DFT results

HSE06 run on one F atom replacing one O atom in amorphous In-Ga oxide (In:Ga atomic ratio 2:1), original O-site coordination: 1 Ga + 3 In at 1.90, 2.14, 2.20 and 2.43 Å, respectively (remark: a learned potential made the glass; not checked against measurements; one site in one model; includes a lasting rearrangement of the glass) finished: charge-state transition level (+1/-1) under the CBM = -1.77 eV